Crystal	Space group	Case	Method	Result
Mo2Ga5 (100)	P4/mbm	d_slab = 9.1 Å	DFT-PBEsol	D(E) averaged from about 0.2 eV below to about 0.2 eV above EF 0.533 states/eV per atom
W4MoN5	P-6m2	neutral nitrogen vacancy defect (site 3 of 3), supercell size: 40 atoms	DFT (r2SCAN)	D(E) averaged from about 0.4 eV below to about 0.4 eV above EF 0.466 states/eV per atom